Calculated properties

[PBEsol] W3Ir2ZnC in Fd-3m, (100)-oriented surface: vacuum work function = 4.4 eV
[HSE06] CuZn2ScS4 in I-42m: V/N = 21 Å³ per atom
[r2SCAN+rVV10] HfGe2MoTe3O2F16 in C2: V/N = 15 Å³ per atom
[r2SCAN] Ag2AlTe3 in Cc: formation energy from the elements = -0.3 eV atom⁻¹
[r2SCAN] K3BaTa2W2O12 in Pn-3m: magnetization M = 0.0 μ_B/atom
[r2SCAN] YAsO4 in P4/nbm: magnetization M = 0.0 μ_B/atom
[r2SCAN] CsGaTeS in Cc: density = 4.03 g cm⁻³, energy above the convex hull of competing phases = 32 meV/atom, cohesive energy = 3.24 eV atom⁻¹
[r2SCAN] La4Ni13 in R-3m: shear modulus μ = 32 GPa, Young modulus = 87 GPa
[r2SCANh] ordered Mg2.875Cd0.125N2 in P1: formation energy from the elements = -0.9 eV atom⁻¹
[r2SCAN+U] Li3Co2Mn3O8 in Fmm2: calculated direct band gap = 0.99 eV
[r2SCAN] KBa7MgAl12SbO24 in R3m: magnetization M = 0.0 μ_B/atom
[r2SCAN+rVV10] InV3O6 in C2/m (remark: the magnetic order is undecided): largest site-resolved magnetic moment = 1.13 μB, saturation magnetic polarisation J_s = 0.33 T, magnitude of the spin polarisation P at the Fermi energy = 100 %, FM stabilisation energy against the most favourable competing order = 2 meV per magnetic atom
[r2SCAN+rVV10] RbAl7O2N6 in Pnma: shear modulus μ = 88 GPa, Young modulus = 218 GPa
[r2SCAN] Ca3Y3Al2 in Im-3m: shear modulus μ = 30 GPa, Young modulus = 72 GPa
[r2SCAN] BeGaAsTe in I212121: density = 5.14 g cm⁻³, energy above the convex hull of competing phases = 53 meV/atom, cohesive energy = 3.34 eV atom⁻¹
[RPBE] Y5Ru3 in P63/mcm, (0001)-oriented surface (remark: on (0001), next to Ru and Y): E_ads(dissociated CH4, adjacent fragments, RPBE) = -0.27 eV
[r2SCAN] PdGa2 in Im-3m: density = 8.23 g cm⁻³, energy above the convex hull of competing phases = 63 meV/atom, cohesive energy = 3.65 eV atom⁻¹, Fermi-level density of states = 0.26 per eV per atom
[r2SCAN] YGe6Te2 in R-3m, (0001)-oriented surface: E_surf = 0.0 J/m^2
[r2SCAN+rVV10] Mo7Tc2Tl in P4/nmm, NSP calculation: calculated bandgap = 0.0 eV
[r2SCAN] La3Pd3O11 in Pn-3: largest site-resolved magnetic moment = 0.11 μB, saturation magnetic polarisation J_s = 0.06 T, magnitude of the spin polarisation P at the Fermi energy = 95 %
[r2SCAN] Gd8Lu4Al17Si3O45N3 in P1: shear modulus μ = 112 GPa, Young modulus = 280 GPa
[HSE06] B2AsP in I-42d: calculated direct band gap = 2.04 eV, bandgap calculated with spin–orbit coupling (SOC) = 1.81 eV
[HSEsol] La6Sc4Ga3Al2BO24 in I-4: formation energy from the elements = -3.3 eV atom⁻¹
[PBEsol] RbTi5O4Te2 in P4/mmm: K_0 = 72 GPa
[HSE06] Mn2As2O7 in C2: calculated bandgap = 3.3 eV
[r2SCAN+DMFT at 600 K with a fixed double counting] FeAl in P4/mmm, double counting: fixed, kelvin: 600: relative DMFT spectral weight of the magnetic ions at the poorer gap edge (taken as 0 for no gap or a gap set by a wide band) = 0.00 %
[r2SCANh] K2Li3MnO4 in I41/acd: magnetization M = 0.0 μ_B/atom
[r2SCAN] MnTi6C3O6 in P-31m (remark: the magnetic order is undecided): magnetization M = 0.0 μ_B/atom
[r2SCAN] Ti3Nb2Ru2 in R-3m, (21-37)-oriented surface: E_surf = 2.6 J/m^2
[r2SCAN] CuSc7Zr8N16 in I4/mmm: density = 5.93 g cm⁻³, energy above the convex hull of competing phases = 38 meV/atom, cohesive energy = 6.77 eV atom⁻¹, Fermi-level density of states = 0.16 per eV per atom
[r2SCAN] La3Ga3Al2O12 in Ia-3d: density = 5.88 g cm⁻³, energy above the convex hull of competing phases = 28 meV/atom, cohesive energy = 6.12 eV atom⁻¹
[PBEsol] Zr4PbB2N2 in P-6m2: V/N = 14 Å³ per atom